Calculated properties

We ran r2SCAN meta-GGA on orthorhombic cesium rubidium gold oxide (CsRb3Au4O4) (Imm2, orthorhombic) (remark: doubtful) and found that its hole effective mass (harmonic mean over directions) is 5.032 m₀.

When Rb3K3Cd6As5P (P31m) is calculated with HLE17 (remark: doubtful: the gap is so narrow that the bands may be inverted), the hole effective mass (harmonic mean over directions) is 0.061 m₀.

When orthorhombic Ba2HgAsBi (Cmc2_1, orthorhombic) is calculated with mTASK, the hole effective mass (harmonic mean over directions) is 0.308 m₀.

When rhombohedral lead zinc telluride (PbZnTe2) (R3m, rhombohedral) is calculated with N12, the hole effective mass (harmonic mean over directions) is 0.437 m₀.

When orthorhombic AlInBP3 (Pmn2_1, orthorhombic) is calculated with r2SCAN meta-GGA, the hole effective mass (harmonic mean over directions) is 0.277 m₀.

When Si3GeS8 (P1) is calculated with r2SCAN+D3(BJ), the hole effective mass (harmonic mean over directions) is 1.480 m₀, the Hill shear modulus is 10.41 GPa, the Hill-averaged Young's modulus is 26.24 GPa, the enthalpy of mixing ΔH_mix from the P21/c end members SiS2 and GeS2 is 0.820 meV per atom and the polycrystalline Poisson's ratio ν (Hill average) is 0.260.

We ran r2SCAN meta-GGA on trigonal thorium lead bromide (ThPbBr6) (P-31c, trigonal) and found that its hole effective mass (harmonic mean over directions) is 0.674 m₀ and its maximum zone-centre phonon frequency ω_max of the modelled cell is 206.5 cm⁻¹.

We ran WC on chalcopyrite ZnGeN2 and found that its hole effective mass (harmonic mean over directions) is 0.402 m₀.

When monoclinic ZnGePAs (Cc, monoclinic) is calculated with r2SCAN+D3(BJ), the hole effective mass (harmonic mean over directions) is 0.180 m₀.

When CsKZnSn (Ama2) is calculated with r2SCAN meta-GGA, the hole effective mass (harmonic mean over directions) is 1.470 m₀.

When an atomically thin sheet of In2SeS is calculated with vdW-DF-C09 (remark: doubtful), the hole effective mass (harmonic mean over directions) is 4.359 m₀.

We ran DFT (PBEsol) on orthorhombic iridium bismuth sulfide (IrBiS) (Pca2_1, orthorhombic) and found that its hole effective mass (harmonic mean over directions) is 0.464 m₀, its Hill shear modulus is 80.08 GPa, its Hill-averaged Young's modulus is 203.3 GPa, its polycrystalline Poisson's ratio ν (Hill average) is 0.270 and its polycrystalline longitudinal elastic wave velocity vl is 4.524 km/s.

We ran TASK on BaAg2SiSe2Te2 (C2) and found that its hole effective mass (harmonic mean over directions) is 0.399 m₀.

We ran BEEF-vdW on orthorhombic TiHfSiGeO8 (Imm2, orthorhombic) and found that its hole effective mass (harmonic mean over directions) is 1.816 m₀ and its maximum zone-centre phonon frequency ω_max of the modelled cell is 827.9 cm⁻¹.

When monoclinic ZnCd2MgTeS3 (Cm, monoclinic) is calculated with SCAN+rVV10, the hole effective mass (harmonic mean over directions) is 0.379 m₀ and the enthalpy of mixing ΔH_mix from the P-42m end members MgCd2ZnTe4 and MgCd2ZnS4 is 37.72 meV per atom.

We ran vdW-DF3-opt1 on an atomically thin sheet of trigonal Li2TeCl6 (P-31m, trigonal) (1 layer thick) and found that its hole effective mass (harmonic mean over directions) is 2.856 m₀.

When trigonal Y2Cs2S3Te (P3m1, trigonal) is calculated with DFT (PBEsol), the hole effective mass (harmonic mean over directions) is 0.439 m₀, the Hill shear modulus is 24.10 GPa, the Hill-averaged Young's modulus is 60.45 GPa, the C11 is 71.28 GPa and the C12 is 24.82 GPa.

We ran TASK on CsRbCuAuCl6 (I-4m2) and found that its hole effective mass (harmonic mean over directions) is 0.458 m₀.

When a sheet of Hf2ZrS2Se4 (C2/m) (2 layers) is calculated with vdW-DF-C09, the hole effective mass (harmonic mean over directions) is 0.190 m₀.

When monoclinic aluminum sulfide (Al2S3) (Cm, monoclinic) is calculated with r2SCAN meta-GGA, the hole effective mass (harmonic mean over directions) is 1.121 m₀.

When tetragonal BiYO2I2 (P4mm, tetragonal) is calculated with rVV10, the hole effective mass (harmonic mean over directions) is 0.665 m₀, the Hill shear modulus is 21.86 GPa, the Hill-averaged Young's modulus is 54.86 GPa, the C11 is 111.2 GPa and the C12 is 35.77 GPa.

When SrCuO4 (P-1) is calculated with r2SCAN+D3(BJ) (remark: doubtful), the hole effective mass (harmonic mean over directions) is 3.449 m₀.

When tetragonal Cd5OS4 (I-4m2, tetragonal) is calculated with optPBE-vdW, the hole effective mass (harmonic mean over directions) is 0.266 m₀.

We ran HSEsol+SOC on tetragonal BiSbO4 (I4_1/a, tetragonal) and found that its hole effective mass (harmonic mean over directions) is 1.357 m₀ and its maximum zone-centre phonon frequency ω_max of the modelled cell is 743.2 cm⁻¹.

When BaTa2S6 (C2/m) is calculated with HSE06 hybrid DFT, the hole effective mass (harmonic mean over directions) is 0.592 m₀.

When an atomically thin sheet of monoclinic vanadium manganese bromide (V2MnBr6) (C2/m, monoclinic) (1 layer thick) is calculated with rVV10 (remark: not the ground state; doubtful), the hole effective mass (harmonic mean over directions) is 4.361 m₀.

We ran DFT (PBEsol) on orthorhombic Al2Ga3AsNP3 (C222_1, orthorhombic) (remark: doubtful) and found that its hole effective mass (harmonic mean over directions) is 0.357 m₀.

We ran TM on orthorhombic In3Al2GaP3Sb3 (Pmm2, orthorhombic) (remark: doubtful: the gap is so narrow that the bands may be inverted) and found that its hole effective mass (harmonic mean over directions) is 0.249 m₀.

We ran DFT (PBEsol) on SrLaAuSTe2 (Cmcm) and found that its hole effective mass (harmonic mean over directions) is 0.268 m₀, its Hill shear modulus is 27.75 GPa, its Hill-averaged Young's modulus is 70.19 GPa, its polycrystalline Poisson's ratio ν (Hill average) is 0.265 and its polycrystalline longitudinal elastic wave velocity vl is 3.507 km/s.

We ran r2SCAN meta-GGA on hexagonal rubidium zinc phosphide (RbZnP) (P-6m2, hexagonal) and found that its hole effective mass (harmonic mean over directions) is 0.258 m₀.

When an atomically thin sheet of monoclinic hafnium platinum sulfide (HfPt3S8) (C2/m, monoclinic) (2 layers thick) is calculated with r2SCAN+D3(BJ) (remark: doubtful), the hole effective mass (harmonic mean over directions) is 1.435 m₀.

We ran r2SCAN+D3(BJ) on a sheet of GaS2 (P-1) (1 layer) and found that its hole effective mass (harmonic mean over directions) is 2.602 m₀.